First-principles data

formula & symmetry & method & result \\
\hline
Ag₂Zn₇ & #63 & r2SCAN & plasma frequency 7.29 eV; √⟨v_F²⟩ 13.0 ×10⁵ m/s; interconnect figure of merit ρλ 12.6 ×10⁻¹⁶ Ω m²; smallest intraband plasma frequency 6.58 eV; maximum plasma frequency 8.30 eV; electrical resistivity times electron mean free path (ρ·λ) for transport along the best axis 10.7 ×10⁻¹⁶ Ω m² \\
Ca₅Ni₂As & #140 & r2SCAN & plasma frequency 2.26 eV; √⟨v_F²⟩ 3.76 ×10⁵ m/s; interconnect figure of merit ρλ 37.5 ×10⁻¹⁶ Ω m²; smallest intraband plasma frequency 1.16 eV; maximum plasma frequency 2.65 eV; electrical resistivity times electron mean free path (ρ·λ) for transport along the best axis 28.2 ×10⁻¹⁶ Ω m² \\
Zr₅NbZn₄ & #123 & r2SCAN & plasma frequency 3.34 eV; √⟨v_F²⟩ 3.45 ×10⁵ m/s; interconnect figure of merit ρλ 16.1 ×10⁻¹⁶ Ω m²; smallest intraband plasma frequency 2.03 eV; maximum plasma frequency 3.83 eV; electrical resistivity times electron mean free path (ρ·λ) for transport along the best axis 12.6 ×10⁻¹⁶ Ω m² \\
B2 USb & - & r2SCAN+rVV10 & plasma frequency 1.34 eV; √⟨v_F²⟩ 3.05 ×10⁵ m/s; interconnect figure of merit ρλ 91.5 ×10⁻¹⁶ Ω m²; spin polarization P of the electric current 17 % \\
La2AgAl & Pmm2 & r2SCAN & plasma frequency 2.98 eV; √⟨v_F²⟩ 3.35 ×10⁵ m/s; interconnect figure of merit ρλ 20.1 ×10⁻¹⁶ Ω m²; smallest intraband plasma frequency 2.36 eV; maximum plasma frequency 3.63 eV; electrical resistivity times electron mean free path (ρ·λ) for transport along the best axis 14.9 ×10⁻¹⁶ Ω m² \\
Sr₃TaO₆ & #12 & r2SCAN & plasma frequency 0.74 eV; √⟨v_F²⟩ 0.96 ×10⁵ m/s; interconnect figure of merit ρλ 92.6 ×10⁻¹⁶ Ω m²; smallest intraband plasma frequency 0.62 eV; maximum plasma frequency 0.90 eV; electrical resistivity times electron mean free path (ρ·λ) for transport along the best axis 67.3 ×10⁻¹⁶ Ω m² \\
Ti₂MoAl₃ & #65 & r2SCAN & plasma frequency 4.49 eV; √⟨v_F²⟩ 4.67 ×10⁵ m/s; interconnect figure of merit ρλ 12.2 ×10⁻¹⁶ Ω m²; smallest intraband plasma frequency 3.79 eV; maximum plasma frequency 4.89 eV; electrical resistivity times electron mean free path (ρ·λ) for transport along the best axis 10.8 ×10⁻¹⁶ Ω m² \\
CaSc₅Bi₆ & #12 & r2SCAN+rVV10 & plasma frequency 2.86 eV; √⟨v_F²⟩ 6.70 ×10⁵ m/s; interconnect figure of merit ρλ 42.0 ×10⁻¹⁶ Ω m²; smallest intraband plasma frequency 2.85 eV; maximum plasma frequency 2.89 eV; electrical resistivity times electron mean free path (ρ·λ) for transport along the best axis 41.6 ×10⁻¹⁶ Ω m² \\